Q: What does PBEsol+D3 give for BaAu2GaAl(100) surface (space group I-4m2) (8.9 Å film)?
A: The work function is 3.48 eV.